Compound; System; Functional; Remark; Excess stress per face along the cell's 4.88 Å edge (positive if tensile) [N/m]; Excess stress per face perpendicular to the cell's 4.88 Å edge (positive if tensile) [N/m]; Magnitude of the shear excess stress per face along the cell's 4.88 Å edge [N/m]
(100)-cut slab of alpha-PbO2-type TiO2 (Pbcn) with 2 cationic layers and vacuum on both sides; hkl relative to a 4.5 Å × 5.5 Å × 4.9 Å cell, unpassivated; r²SCAN+rVV10; "not checked against measurements; the film left that phase as it relaxed, and what it became depends on the search"; -5.59; -1.81; 0.00